Computed values

crystal, space group, case, functional, remark, result
Si2H6(ad) → SiH3SiH2(ad) + H(ad) on Co/Si-terminated CoSi(100) precovered with CO at 3.4 × 10¹⁴ cm⁻², -, 1.17 nm² cell, optB88-vdW//rev-vdW-DF2, the same calculation in rev-vdW-DF2 missed its lab check on clean surfaces' barriers; no saddle was found on the path, "energy of the highest point on the proposed reaction path with respect to the isolated adsorbed products 0.44 eV; maximum energy along the proposed reaction path, relative to the gas-phase reactant -2.13 eV"
monoclinic HfO2, P21/c, "Nb dopant on a Hf site, charge 0, spin 1/2, about C1 symmetry, nucleus: O with 1 Nb at 2.04 Å and 2 Hf at 2.04 to 2.14 Å, 2.04 Å from the atom with the most spin", hybrid DFT (HSE06), -, ¹⁷O A-tensor eigenvalue of smallest magnitude -5.54 MHz; ¹⁷O principal hyperfine coupling constant (middle by magnitude) 6.14 MHz; principal component of A(¹⁷O) with the largest absolute value 6.78 MHz; core correction A1c to the ¹⁷O Fermi-contact hyperfine coupling 1.41 MHz
hexagonal VN, P-6m2, "Zn diffusion by exchange with a vacancy, on V's site, paired with a vacancy of V", PBEsol on r2SCAN geometries, not checked against measurements; a structure wasn't relaxed in its final electronic state; activation energies built on it missed their lab check, "in-plane migration barrier, (001) plane 2.79 eV; upper-bound activation energy for migration in three dimensions 3.20 eV; highest saddle-point energy for solute jumps, relative to the most stable solute–vacancy pair 1.12 eV"
"elementary step Cu(CH3CH(CH3)NC(CH2)NCH(CH3)CH3)* -> Cu* + CH3CH(CH3)NC(CH2)NCH(CH3)CH3* over Al/Cu-terminated η2-CuAl(001), axis setting b < c < a", -, -, r2SCAN+rVV10//rev-vdW-DF2, this method puts whole depositions too far uphill, reaction energy with each species adsorbed separately 0.12 eV
HBr on β-Si3N4(10-10) with surface coverages of 4.5 NH2/nm² and 4.5 NH/nm², -, "coverage 0.76 per nm², intact", rev-vdW-DF2//r2SCAN+rVV10, "not checked against measurements; at best metastable, as a reacted form is lower in r2SCAN+rVV10", adsorption energy E_ads (negative = exothermic) -0.27 eV
cubic NiSi2, Fm-3m, Rh interstitial migration, DFT (r2SCAN), -, Bader charge on Rh in the most stable configuration -1.51 e; Rh magnetic moment in the lowest-energy configuration 0 μ_B; relaxation volume in the lowest-energy state 11.3 Å3; d_min(Rh-Si) in the lowest-energy configuration 2.41 Å; d_min(Rh-Ni) in the lowest-energy configuration 2.77 Å
Si, -, "substitutional Ir, net spin 1 μB at charge 0 and 0 μB at charge -1", hybrid DFT (HSE06), such values missed their lab check, "reorganization energy in charge state 0, from the optimized geometry of charge state -1 0.15 eV; Huang-Rhys parameter for charge state 0, from the relaxed geometry of charge state -1 8.8; effective phonon frequency ħΩ for charge state 0 in the 0/-1 configuration coordinate diagram 17 meV; reorganization energy in charge state -1, from the optimized geometry of charge state 0 0.16 eV; Huang-Rhys parameter for charge state -1, from the relaxed geometry of charge state 0 9.3; effective phonon frequency ħΩ for charge state -1 in the 0/-1 configuration coordinate diagram 17 meV"
Al at the fcc Ir Σ7 (321)[-111] symmetric tilt GB, -, one solute atom per 0.83 nm², DFT-PBEsol, the same calculation in r2SCAN missed its lab check, "E_seg,min (from a bulk Ir substitutional site, negative if bound) -0.18 eV"
"tetragonal P4mm PbTiO3 (001) grown on a SrO-terminated SrRuO3(001) bottom electrode and capped with an Al(001) top electrode, in short circuit", -, "17 cation planes thick, ending in TiO2, cubic perovskite SrRuO3 and fcc Al strained to fit the film, abrupt single-domain model, polarized away from the top interface, planes counted from the interface that the polarization points away from", r2SCAN+rVV10, not checked against measurements; an electrode reconstructed, cation–anion polar displacement along the film normal in cation plane 7 0.34 Å; cation–anion polar displacement along the film normal in cation plane 8 0.46 Å; cation–anion polar displacement along the film normal in cation plane 9 0.33 Å; cation–anion polar displacement along the film normal in cation plane 10 0.45 Å; cation–anion polar displacement along the film normal in cation plane 11 0.32 Å; cation–anion polar displacement along the film normal in cation plane 12 0.43 Å
BH2⁻ + NiPr2 channel of dissociative attachment to BH2(NiPr2) in the gas phase, -, -, B2GP-PLYP-D3(BJ)//ωB97X-D3(BJ), not checked against measurements; a ground state's spin is unsure, thermodynamic threshold (T = 0 K) 5.37 eV
GaN, -, "complex of a Mn dopant on a Ga site and the Ga vacancy, charge +1, spin 2, about C1 symmetry, nucleus: Ga with 4 N at 1.92 to 1.95 Å, 5.57 Å from the atom with the most spin", hybrid DFT (HSE06), a state with opposed spins is lower; the ground state is unsure; the isotropic part lacks core polarization, A_iso(⁶⁹Ga) -24.9 MHz; dipolar hyperfine coupling T(⁶⁹Ga) (A∥ = A_iso + 2T) -0.18 MHz
Ta(110) clean surface, -, "reaction OMe* → H2C=O* + H* (ligand's decomposition on a metal; following MeOH → OMe* + H), 1.23 nm² cell", r2SCAN+rVV10, not checked against measurements, "reaction energy (negative = exothermic) -0.41 eV; reaction energy to the product, at the best site found -0.76 eV"
atomic H on the Co/Si-terminated CoSi2(110) surface, -, "the most weakly bound atom of an adsorbed layer of 9.9 H atoms/nm² (8 per cell), with the others left on the surface, most stable site", rev-vdW-DF2, "metastable, as a structure with another adatom moved lies lower", "H local vibrational mode (LVM) frequency, lowest of three, host frozen 632 cm-1; ν_mid(H) (middle of 3 modes, fixed host) 931 cm-1; wavenumber ν̃ of the highest of three localised hydrogen vibrations in a static lattice 1413 cm-1"
oxidative addition reaction Rh(acac)(g) + HF(g) → RhH(acac)F(g), -, acac: acetylacetonate, transition-state theory with Eckart tunneling on ωB97M-V//ωB97X-D3(BJ), "this method missed its lab check on rates; a ground state's spin is unsure; needs a change of spin, so may be far slower; another path, which needs no crossing of spins, may set the rate; may be far slower at low pressure", decadic logarithm of the infinite-pressure rate coefficient in cm³ s⁻¹ molecule⁻¹ for the singlet route at 100 °C -14.5; decadic logarithm of the infinite-pressure rate coefficient in cm³ s⁻¹ molecule⁻¹ for the singlet route at 200 °C -14.3; decadic logarithm of the infinite-pressure rate coefficient in cm³ s⁻¹ molecule⁻¹ for the singlet route at 300 °C -14.2; decadic logarithm of the infinite-pressure rate coefficient in cm³ s⁻¹ molecule⁻¹ for the singlet route at 400 °C -14.1
4H-SiC, -, "complex of a Ge dopant on a Si site and the C vacancy, on the hexagonal site of Si and the quasi-cubic site of C, net spin 1 μB at charge -1 and 0 μB at charge -2", DD-r2SCAN, -, (2−/−) thermodynamic transition level above the valence band edge 2.92 eV; (2−/−) thermodynamic transition level below the conduction band edge 0.59 eV
low-k organosilicate glass (SiCOH) with a 1:3 CH3:Si ratio (Si30C10O55H30 supercell), -, "reaction Si-O + HBr → Si-Br + H-O of one molecule with one Si-O bond, at one 1.62 Å bond picked as typical, with the attacked Si bonded to 4 O, and the leaving O to 2 Si at an angle of 137° to the bond", r2SCAN+rVV10, "the glass is a bond-switching model; rough, as the saddle's unstable mode wasn't resolved; the attacked bond doesn't fully break", ZPE correction to the barrier measured from the separated reactants (free gas and empty glass) 0.13 eV
encounter complex of the gas-phase protolysis SnCl2 + HN(CH3)2 → Sn(N(CH3)2)Cl + HCl, -, singlet, ωB97X-D3(BJ), -, "entropy difference ΔS vs. free reactants (298 K, 1 bar) -165.6 J/(mol K); Hirshfeld charge of the first reactant fragment -0.28 e"
amorphous In-Ga-Zn-O (In:Ga:Zn = 3:1:1), -, "In atom (bonded to 5 O; 3.74 Å from the defect) at an O vacancy holding two H (charge +2; as one H on metal and a hydroxyl; the missing O was bonded to 3 In and 1 Zn; nearest metals In at 2.1 Å, In at 2.2 Å, Zn at 2.7 Å, In at 2.7 Å and Zn at 2.9 Å)", LAK on r2SCAN geometries, "such values missed their lab check, which had only other elements; a learned potential made the glass", ¹¹⁵In quadrupolar coupling constant C_Q -222 MHz
amorphous In2O3, -, "In atom (bonded to 6 O; 3.93 Å from the defect) at interstitial H (charge -1; as a hydroxyl; nearest metals In at 2.7 Å, In at 2.8 Å, In at 2.9 Å, In at 3.2 Å and In at 3.7 Å)", LAK on r2SCAN geometries, "such values missed their lab check, which had only other elements; a learned potential made the glass; metals trap two of the electrons, and in HSE06 such forms are almost never as stable as charge +1", ¹¹⁵In quadrupolar coupling constant C_Q 167 MHz
amorphous In-Zn oxide (In:Zn = 1:2), -, "O atom (bonded to 1 In and 3 Zn; 3.64 Å from the defect) at interstitial H (charge -1; as H on metal; nearest metals Zn at 1.8 Å, In at 2.0 Å, In at 2.1 Å, Zn at 2.9 Å and Zn at 2.9 Å)", DFT (r2SCAN), "not checked against measurements; a learned potential made the glass; usually not the lowest form at this charge; includes a lasting rearrangement of the glass; without the cell's charged background, about 0.2 eV higher per unit of positive charge; with the core hole its sign may differ", initial-state O 1s binding energy relative to the average for oxygen in the defect-free film 0.05 eV; initial-state chemical shift of the O 1s XPS binding energy from the same atom's defect-free value -0.25 eV
"hydroxylated α-cristobalite SiO2(101) (single silanols, 4.9 OH/nm²)", -, "band of the Si-O stretch of OH bonded to Si (the lower in wavenumber of 2 such; 2 modes per cell) at the reacting site after the step O-Ru(C5H5)* + HCOOH → O-Ru(O2CH)* + CpH (earlier: RuCp2 binds at O-H and loses Cp as CpH), 1.6 nm² cell", DFT-PBEsol, not checked against measurements; the product may have lower forms, "integrated IR absorption intensity per cell, polarised along the surface normal 45 km/mol"
hydroxyl-covered anatase TiO2(001) with a terminal OH density of 4.7 × 10¹⁴ cm⁻², -, "C atom (bonded to 2 H, O and C) of intact adsorbed EtOH, coverage 0.78 per nm²", r2SCAN on r2SCAN+rVV10 geometries, the real surface's full reconstruction is left out, initial-state Bader charge of C (no core hole) 0.44 e; Bader charge of C with the core hole (hole charge included) -0.58 e; extra electrons in the adsorbate's Bader volumes with the core hole relative to the ground state (overestimate of charge transfer) 0.13
Ge, -, "complex of substitutional Bi and a F interstitial defect, at the measured lattice, charge 0, atom: F with 4 Ge at 1.94 to 2.51 Å, part of the defect", HSE06 ΔSCF on r2SCAN geometries, "such values missed their lab check, which had only other elements; one k-point can split like atoms by about 0.3 eV", F 1s core-level binding energy shift relative to interstitial F in charge state -1 1.35 eV
the reaction Ni(EtCp)2(g) + SiH3N(CH3)2(g) → NiSi(s) + 2 cyclo[C(CHCH3)CHCHCHCH](g) + CH3NCH2(g) + 3 H2(g), -, -, rev-vdW-DF2, "this method missed its lab check, putting depositions too far uphill", reaction energy (electronic) 1.71 eV; Gibbs free energy of reaction at 200 °C and 1 bar partial pressure of each gas -1.35 eV; Gibbs free energy of reaction at 300 °C and 1 bar partial pressure of each gas -1.87 eV; Gibbs free energy of reaction at 400 °C and 1 bar partial pressure of each gas -2.41 eV